Computed values

Task: estimate the r2SCAN+rVV10 result for rhombohedral Mg₃O₅Se (No. 166).
Answer: density 3.12 g/cm³, energy above competing phases 339 meV/atom and cohesive energy 4.51 eV/atom